Calculated properties

amorphous In-Ga oxide (In:Ga = 3:1), O atom (bonded to 3 In and 1 Ga; 3.35 Å from the defect) at an O vacancy (charge +2; the missing O was bonded to 2 In and 1 Ga; nearest metals In at 2.3 Å, Ga at 2.3 Å, In at 2.4 Å, Ga at 3.2 Å and In at 3.4 Å) by LAK on r²SCAN geometries (remark: such values missed their lab check; a learned potential made the glass; includes a lasting rearrangement of the glass) → ¹⁷O QCC (C_Q) -2.80 MHz
amorphous gallium-zinc oxide (1:2 Ga:Zn), O atom (bonded to 1 Ga and 3 Zn; 3.56 Å from the defect) at an O vacancy holding one H (charge +1; as H on metal; the missing O was bonded to 1 Ga and 3 Zn; nearest metals Ga at 1.9 Å, Zn at 2.0 Å, Zn at 2.5 Å, Zn at 2.6 Å and Zn at 3.5 Å) by r2SCAN (remark: such values missed their lab check; a learned potential made the glass; the sign means little, as η is near 1) → ¹⁷O QCC (C_Q) -2.57 MHz, η<sub>Q</sub> 0.96
amorphous mixed oxide of indium, gallium and zinc in the atomic proportions 3:2:1, O atom (bonded to 2 In, 1 Ga and 1 Zn; 2.77 Å from the defect) at an O vacancy (charge 0; the missing O was bonded to 2 In, 1 Ga and 1 Zn; nearest metals Ga at 1.5 Å, In at 2.1 Å, In at 2.6 Å, Zn at 2.9 Å and Zn at 3.0 Å) by HSE06 on r²SCAN geometries (remark: such values missed their lab check; a learned potential made the glass) → ¹⁷O QCC (C_Q) -3.99 MHz
amorphous Ga-Zn oxide (Ga:Zn = 1:1), O atom (bonded to 1 Ga and 2 Zn at 1.81 to 1.96 Å), defect-free, quenched sample 5 by r2SCAN (remark: such values missed their lab check; a learned potential made the glass) → ¹⁷O QCC (C_Q) 4.24 MHz, η<sub>Q</sub> 0.79
amorphous Ga-Zn oxide (Ga:Zn = 5:1), O atom (bonded to 2 Ga and 1 Zn; 3.29 Å from the defect) at interstitial H (charge +1; as a hydroxyl; nearest metals Ga at 2.4 Å, Ga at 2.4 Å, Ga at 2.6 Å, Zn at 2.7 Å and Zn at 3.1 Å) by LAK on r²SCAN geometries (remark: such values missed their lab check; a learned potential made the glass) → ¹⁷O QCC (C_Q) 3.98 MHz
amorphous gallium-zinc oxide (1:5 Ga:Zn), O atom (bonded to 1 Ga and 2 Zn; to 1 Ga and 3 Zn without the defect; 2.91 Å from the defect) at an O vacancy (charge +2; the missing O was bonded to 4 Zn; nearest metals Zn at 1.9 Å, Zn at 2.0 Å, Zn at 2.3 Å, Zn at 2.4 Å and Ga at 2.9 Å) by r2SCAN (remark: such values missed their lab check; a learned potential made the glass) → ¹⁷O QCC (C_Q) 4.89 MHz, η<sub>Q</sub> 0.29
amorphous mixed oxide of indium, gallium and zinc in the atomic proportions 2:3:1, O atom (bonded to 1 Ga and 1 Zn; to 2 Ga and 1 Zn without the defect; 1.50 Å from the defect) at interstitial H (charge -1; as a hydroxyl; nearest metals In at 2.3 Å, Ga at 2.5 Å, Ga at 2.6 Å, Ga at 2.7 Å and Zn at 3.0 Å) by r2SCAN (remark: such values missed their lab check; a learned potential made the glass; metals trap two of the electrons, and in HSE06 such forms are almost never as stable as charge +1; includes a lasting rearrangement of the glass; the sign means little, as η is near 1) → ¹⁷O QCC (C_Q) 3.15 MHz, η<sub>Q</sub> 0.97
amorphous indium-gallium oxide (1:5 In:Ga), O atom (bonded to 2 In and 1 Ga; 3.92 Å from the defect) at an O vacancy (charge +2; the missing O was bonded to 2 In and 2 Ga; nearest metals Ga at 1.7 Å, Ga at 2.2 Å, In at 2.5 Å, In at 2.9 Å and Ga at 3.1 Å) by HSE06 on r²SCAN geometries (remark: such values missed their lab check; a learned potential made the glass; includes a lasting rearrangement of the glass) → ¹⁷O QCC (C_Q) 4.18 MHz
amorphous InGaZnO<sub>4</sub> generated with a cooling rate of 270 K/ps, O atom (bonded to 3 In and 1 Ga; 3.84 Å from the defect) at interstitial H (charge +1; as a hydroxyl; nearest metals Ga at 2.4 Å, Zn at 2.5 Å, Ga at 3.2 Å, Ga at 3.3 Å and In at 3.4 Å) by r2SCAN (remark: such values missed their lab check; a learned potential made the glass) → ¹⁷O QCC (C_Q) -2.20 MHz, η<sub>Q</sub> 0.65
amorphous indium-gallium oxide (2:1 In:Ga), O atom (bonded to 2 In and 1 Ga; 3.64 Å from the defect) at interstitial H (charge +1; as a hydroxyl; nearest metals Ga at 2.3 Å, In at 2.4 Å, Ga at 2.6 Å, In at 3.0 Å and In at 3.4 Å) by LAK on r²SCAN geometries (remark: such values missed their lab check; a learned potential made the glass) → ¹⁷O QCC (C_Q) 4.99 MHz
amorphous mixed oxide of indium, gallium and zinc in the atomic proportions 1:2:1, O atom (bonded to 1 In and 2 Ga; 3.86 Å from the defect) at an O vacancy with one H 2.4 Å away (charge -1; as H on metal; the missing O was bonded to 3 Ga; the metals nearest to the vacant site are Ga at 1.4 Å, Zn at 2.0 Å, Ga at 2.3 Å, Zn at 3.0 Å and Ga at 3.2 Å) by LAK on r²SCAN geometries (remark: such values missed their lab check; a learned potential made the glass; metals trap two of the electrons, and in HSE06 such forms are almost never as stable as charge +1) → ¹⁷O QCC (C_Q) 5.33 MHz
amorphous mixed oxide of indium, gallium and zinc in the atomic proportions 5:1:6, O atom (bonded to 2 In and 2 Zn; 3.99 Å from the defect) at interstitial H (charge +1; as a hydroxyl; nearest metals Ga at 2.6 Å, In at 2.7 Å, In at 2.8 Å, In at 2.9 Å and Zn at 3.3 Å) by HSE06 on r²SCAN geometries (remark: such values missed their lab check; a learned potential made the glass) → ¹⁷O QCC (C_Q) -2.12 MHz
amorphous In-Zn oxide (In:Zn = 2:1), O atom (bonded to 3 In and 1 Zn; 3.33 Å from the defect) at an O vacancy holding one H (charge -1; as H on metal; the missing O was bonded to 4 In; nearest metals In at 2.0 Å, In at 2.2 Å, In at 2.3 Å, In at 2.6 Å and Zn at 3.5 Å) by LAK on r²SCAN geometries (remark: such values missed their lab check; a learned potential made the glass; it may ionize in a larger cell; metals trap two of the electrons, and in HSE06 such forms are almost never as stable as charge +1) → ¹⁷O QCC (C_Q) 1.08 MHz
amorphous mixed oxide of indium, gallium and zinc in the atomic proportions 1:4:1, O atom (bonded to 2 Ga and 1 Zn; to 2 Ga and 2 Zn without the defect; 3.10 Å from the defect) at an O vacancy (charge 0; the missing O was bonded to 1 In, 1 Ga and 1 Zn; nearest metals In at 2.3 Å, Zn at 2.3 Å, Ga at 2.6 Å, Ga at 2.6 Å and Zn at 3.2 Å) by HSE06 on r²SCAN geometries (remark: such values missed their lab check; a learned potential made the glass; it may ionize in a larger cell; includes a lasting rearrangement of the glass) → ¹⁷O QCC (C_Q) 6.05 MHz
amorphous In<sub>2</sub>O<sub>3</sub>, O atom (bonded to 4 In at 2.09 to 2.23 Å), undefected host, quenched structure no. 7 by r2SCAN (remark: such values missed their lab check; a learned potential made the glass) → ¹⁷O QCC (C_Q) -2.50 MHz, η<sub>Q</sub> 0.87
amorphous mixed oxide of indium, gallium and zinc in the atomic proportions 2:1:2, O atom (bonded to 1 In, 2 Ga and 1 Zn at 1.92 to 2.35 Å), undefected host, quenched structure no. 5 by r2SCAN (remark: such values missed their lab check; a learned potential made the glass) → ¹⁷O QCC (C_Q) 2.42 MHz, η<sub>Q</sub> 0.45
amorphous mixed oxide of indium, gallium and zinc in the atomic proportions 1:3:6, O atom (bonded to 1 In, 1 Ga and 2 Zn at 1.99 to 2.11 Å), undefected host, quenched structure no. 6 by r2SCAN (remark: such values missed their lab check; a learned potential made the glass) → ¹⁷O QCC (C_Q) 2.56 MHz, η<sub>Q</sub> 0.23
amorphous indium-zinc oxide (1:3 In:Zn), O atom (bonded to 4 Zn; to 1 In and 3 Zn without the defect; 3.24 Å from the defect) at an O vacancy (charge +2; the missing O was bonded to 3 In and 1 Zn; nearest metals In at 2.0 Å, Zn at 2.3 Å, In at 2.4 Å, In at 2.7 Å and In at 3.5 Å) by LAK on r²SCAN geometries (remark: such values missed their lab check; a learned potential made the glass; includes a lasting rearrangement of the glass) → ¹⁷O QCC (C_Q) 4.17 MHz
amorphous indium-zinc oxide (1:5 In:Zn), O atom (bonded to 2 In and 2 Zn; 2.47 Å from the defect) at an O vacancy holding two H (charge 0; as two H on metals; the missing O was bonded to 2 In and 2 Zn; nearest metals Zn at 1.9 Å, In at 2.2 Å, In at 2.5 Å, Zn at 2.7 Å and Zn at 3.6 Å) by HSE06 on r²SCAN geometries (remark: such values missed their lab check; a learned potential made the glass) → ¹⁷O QCC (C_Q) 2.62 MHz
amorphous In-Ga oxide (In:Ga = 1:1), O atom (bonded to 1 In and 2 Ga at 1.87 to 2.12 Å), defect-free, quenched sample 7 by r2SCAN (remark: such values missed their lab check; a learned potential made the glass) → ¹⁷O QCC (C_Q) 4.01 MHz, η<sub>Q</sub> 0.42
amorphous indium-zinc oxide (5:1 In:Zn), O atom (bonded to 4 In; 3.45 Å from the defect) at an O vacancy holding one H (charge +1; as H on metal; the missing O was bonded to 3 In; nearest metals In at 1.9 Å, In at 2.0 Å, In at 2.1 Å, Zn at 3.5 Å and In at 3.5 Å) by HSE06 on r²SCAN geometries (remark: such values missed their lab check; a learned potential made the glass) → ¹⁷O QCC (C_Q) 3.37 MHz
amorphous indium-zinc oxide (1:2 In:Zn), O atom (bonded to 1 In and 3 Zn; 2.72 Å from the defect) at interstitial H (charge +1; as a hydroxyl; nearest metals Zn at 2.4 Å, Zn at 2.4 Å, Zn at 2.5 Å, Zn at 2.6 Å and In at 2.6 Å) by HSE06 on r²SCAN geometries (remark: such values missed their lab check; a learned potential made the glass) → ¹⁷O QCC (C_Q) -1.90 MHz
amorphous In-Ga-Zn oxide (In:Ga:Zn = 1:1:4), O atom (bonded to 4 Zn; 3.00 Å from the defect) at an O vacancy with one H 3.4 Å away (charge -1; as H on metal; the missing O was bonded to 1 Ga and 2 Zn; the metals nearest to the vacant site are Zn at 1.6 Å, Zn at 1.7 Å, Zn at 2.1 Å, Zn at 2.2 Å and Zn at 3.3 Å) by LAK on r²SCAN geometries (remark: such values missed their lab check; a learned potential made the glass; it may ionize in a larger cell; metals trap two of the electrons, and in HSE06 such forms are almost never as stable as charge +1; includes a lasting rearrangement of the glass) → ¹⁷O QCC (C_Q) -1.73 MHz
amorphous Ga2O3, O atom (bonded to 3 Ga; 2.89 Å from the defect) (the higher in coupling of 2 such) at interstitial H (charge -1; as a hydroxyl; nearest metals Ga at 2.5 Å, Ga at 2.6 Å, Ga at 2.9 Å, Ga at 3.2 Å and Ga at 3.2 Å) by LAK on r²SCAN geometries (remark: such values missed their lab check; a learned potential made the glass; it may ionize in a larger cell; metals trap two of the electrons) → ¹⁷O QCC (C_Q) 5.52 MHz
amorphous In-Ga-Zn oxide (In:Ga:Zn = 3:1:1), O atom (bonded to 1 In and 2 Ga; 2.30 Å from the defect) at interstitial H (charge -1; as a hydroxyl; nearest metals Ga at 2.5 Å, In at 2.6 Å, In at 2.6 Å, Ga at 2.6 Å and In at 3.1 Å) by r2SCAN (remark: such values missed their lab check; a learned potential made the glass; metals trap two of the electrons, and in HSE06 such forms are almost never as stable as charge +1) → ¹⁷O QCC (C_Q) 6.65 MHz, η<sub>Q</sub> 0.29
amorphous indium-zinc oxide (1:1 In:Zn), O atom (bonded to 2 In and 2 Zn; 3.50 Å from the defect) at interstitial H (charge -1; as a hydroxyl; nearest metals In at 2.2 Å, Zn at 2.3 Å, Zn at 2.3 Å, Zn at 2.5 Å and Zn at 2.8 Å) by LAK on r²SCAN geometries (remark: such values missed their lab check; a learned potential made the glass; it may ionize in a larger cell; metals trap two of the electrons, and in HSE06 such forms are almost never as stable as charge +1) → ¹⁷O QCC (C_Q) -2.99 MHz
amorphous In-Ga-Zn oxide (In:Ga:Zn = 10:1:1), O atom (bonded to 3 In and 1 Zn; 2.71 Å from the defect) at an O vacancy holding one H (charge -1; as H on metal; the missing O was bonded to 4 In; nearest metals In at 1.7 Å, In at 1.9 Å, In at 2.6 Å, In at 2.6 Å and In at 4.0 Å) by LAK on r²SCAN geometries (remark: such values missed their lab check; a learned potential made the glass; it may ionize in a larger cell; metals trap two of the electrons, and in HSE06 such forms are almost never as stable as charge +1) → ¹⁷O QCC (C_Q) 4.37 MHz